Calculated properties

* diffusion of the Si vacancy along the coincidence interface of C54 TiSi2(001) with Ti-terminated TiN(111), matched at 7:19 surface cells, rotated by 4.2°, TiN strained by -3.1% and -3.6%, with a the shortest axis and c the longest: r²SCAN (remark: this method missed its lab check; an idealized interface; the host has moments that may be an artifact; not relaxed in its magnetic state; the interface was relaxed in a higher electronic state) defect segregation energy with respect to bulk TiSi2 (negative = bound) -1.85 eV
* diffusion of the Ti self-interstitial along the metastable form of the coincidence interface of C54 TiSi2(001) with N-terminated wurtzite AlN(000-1), matched at 4:9 surface cells, rotated by 0.1°, AlN strained by 2.5% and 1.9%, with a the shortest axis and c the longest: GGA-PBEsol (remark: the same calculation in r2SCAN missed its lab check; an idealized interface; the defect's lowest form includes an antisite, and might come apart; not relaxed in its magnetic state; the clean interface may be only metastable) defect segregation energy with respect to bulk TiSi2 (negative = bound) -3.75 eV
* diffusion of the Si self-interstitial along the coincidence interface of C54 TiSi2(001) with Ru(0001), matched at 1:3 surface cells, rotated by 29.9°, Ru strained by 2% and 1.4%, with a the shortest axis and c the longest: GGA-PBEsol (remark: the same calculation in r2SCAN missed its lab check; an idealized interface) defect segregation energy with respect to bulk TiSi2 (negative = bound) -0.36 eV
* diffusion of the Ti self-interstitial along the (011) twin boundary in C54 TiSi2, with a the shortest axis and c the longest: GGA-PBEsol (remark: not checked against measurements) defect segregation energy with respect to bulk TiSi2 (negative = bound) -1.85 eV